Computed values

formula	method	remark	valence offset (film less substrate) [eV]	conduction offset (film less substrate) [eV]
CaF2 (110) on a NdAlO3 (10-14) substrate	r²SCAN+rVV10 with HSE06 band edges	4f levels left out	-2.78	1.04
BiOI (001) on a ThOS (001) substrate	r²SCAN+rVV10 with HSE06 band edges	-	-0.793	-0.630
ZnF2 (101) on a CaGeN2 (100) substrate, coincidence cell 2	r²SCAN+rVV10 with HSE06 band edges	-	-2.81	-0.668
NaF (100) on a KPrO2 (10-14) substrate	r²SCAN+rVV10 with HSE06 band edges	4f levels left out	-3.62	0.188
GaF3 (01-12) on a CdCN2 (01-12) substrate	r²SCAN+rVV10 with HSE06 band edges	-	-4.90	-0.735
BaF2 (111) on a Pd3P2S8 (0001) substrate	r²SCAN+rVV10 with HSE06 band edges	-	-1.84	4.47
cubic ZnS (110) on an Y2SiO5 (20-1) substrate	r²SCAN+rVV10 with HSE06 band edges	-	1.77	-1.39
BeO (10-10) on a SrBi2Ta2O9 (110) substrate	r²SCAN+rVV10 with HSE06 band edges	-	-0.699	5.16
ferroelectric orthorhombic ZrO2 (100) on a CaSb2O6 (10-12) substrate	r²SCAN+rVV10 with HSE06 band edges	-	0.621	1.32
Li2S (111) on a Si (111) substrate, coincidence cell 2	r²SCAN+rVV10 with HSE06 band edges	-	-1.64	1.57
NaCl (100) on a SmSI (0001) substrate	r²SCAN+rVV10 with HSE06 band edges	4f levels left out	-0.800	2.71
Fm-3m Rb2O(111) on I4/mmm Na2HgO2(001), fit 3	r²SCAN+rVV10 with HSE06 band edges	-	1.91	1.86
cubic CuI (110) on a cubic CdS (110) substrate	r²SCAN+rVV10 with HSE06 band edges	-	1.17	1.61
NaCl (100) on a LaCuO2 (01-12) substrate	r²SCAN+rVV10 with HSE06 band edges	-	-2.03	0.836
NaCl (110) on a SiGe (110) substrate, coincidence cell 2	r²SCAN+rVV10 with HSE06 band edges	-	-4.01	1.66
MgF2 (100) on a HfSiO4 (110) substrate, coincidence cell 2	r²SCAN+rVV10 with HSE06 band edges	-	-2.58	-0.243